Ta2W2O11 (R-3m, rhombohedral); r2SCAN+rVV10; electron density of states mass 1.4 m_e; effective density of conduction states at 300 K 4.2e+19 per cm³; distance to the next conduction band 0.00 eV; hole mass 3.6 m_e; hole density of states mass 14 m_e; effective density of valence states at 300 K 1.3e+21 per cm³
Ta4RuC2 (Cmcm); r2SCAN; calculated band gap with spin-orbit coupling 0.00 eV
RbAg2NbBr8 (P-1, triclinic); r2SCAN+rVV10; electron density of states mass 0.88 m_e; effective density of conduction states at 300 K 2.1e+19 per cm³; distance to the next conduction band 0.24 eV; hole mass 1.2 m_e; hole density of states mass 1.7 m_e; effective density of valence states at 300 K 5.4e+19 per cm³
Ti2Fe2CoRhAl2 (P-4m2); r2SCAN; energy of formation -0.59 eV per atom